Computed values

CeMgPO in R-3m
functional: MACE-MPA-0 (machine-learned potential)
remark: without LO-TO splitting
highest phonon wavenumber at q = 0 (without LO–TO splitting): 339 cm-1

BaMgLaTaO6 in F-43m
functional: HSE06 hybrid DFT
volume per atom: 13.0 Å³ per atom

gallium vanadium oxide (GaVO4) in P2/c
functional: SCAN+rVV10
optical absorption threshold at 10 per micron: 2.414 eV
optical reflectivity at a wavelength of 589 nm: 28.52 %
real part of the complex refractive index at 589 nm: 3.287
Im(ñ) at 589 nm: 0.122
real part of the complex refractive index at 193 nm: 2.121
Im(ñ) at 193 nm: 1.244

orthorhombic Bi2Se3 in Pnma, (001) in-plane biaxial strain of +0.75%
functional: HSE06 hybrid DFT
calculated VBM–CBM gap: 1.47 eV
expt.: unstrained Bi2Se3 (tetradymite, R-3m): band gap 0.27 eV (298 K)

yttrium chromium silicide (Y2Cr2Si3) in C2/m
functional: DFT (PBEsol)
near-Fermi-level density of states (DOS, window half-width ≈ 0.2 eV): 0.717 states/eV per atom

sodium strontium tin selenide (Na2SrSnSe4) in I-42m
functional: GW (G₀W₀@HSE06)
calculated smallest valence-to-conduction band gap at the same k-point: 3.679 eV

lead aluminum bismuth oxide (Pb2AlBiO6) in I4/m
functional: OFR2
harmonic average of the effective mass of holes over crystal directions: 0.831 m0

B3N2P in Fmm2
functional: PBE0
calculated smallest valence-to-conduction band gap at the same k-point: 2.239 eV
median energy of optical transitions: 7.277 eV

copper selenide (CuSe) in I4/m, at the lattice parameters of AuSe
functional: vdW-DF-cx
near-Fermi-level density of states (DOS, window half-width ≈ 0.2 eV): 0.464 states/eV per atom

magnesium cadmium mercury sulfide (MgCdHg4S6) in Cm, uniaxial strain ∥ [100]: +1.6%
functional: HSE06 hybrid DFT
unit-cell parameter a: 7.315 Å
unit cell dimension b: 12.38 Å
c: 6.761 Å
mass density: 6.139 g/cm^3
mean nearest-neighbor separation: 2.519 Å
min. S–1NN distance: 2.457 Å

Ti3NbFe2 intermetallic in P4/mmm
functional: SevenNet-0 (machine-learned potential)
volume per atom: 14.6 Å³ per atom

Ru6Al4SiGe in C2/m, uniaxial strain ∥ [100]: -1%
functional: optB88-vdW
near-Fermi-level density of states (DOS, window half-width ≈ 0.4 eV): 0.556 states/eV per atom